1. single-layer MoS2 stacked on polar single-layer CuBiP2S6, 2×2 on 1×1 unit cells, mismatch taken up by the polar layer, its dipole directed away from MoS2, which is on the side opposite the Cu atoms: rev-vdW-DF2 (remark: not checked against measurements) calculated band gap 1.60 eV
2. Pca2₁ Hf0.5Zr0.5O2 with 6.25% La on cation sites, compensated by vacancies on 1.56% of O sites, biaxially strained (-1%) (001) film, single Hf15Zr15La2O63 SQS, coherent polarization reversal by exchange of the polar and nonpolar spacer layers: HSE06 on r2SCAN+rVV10 geometries calculated band gap (at the transition state) 5.18 eV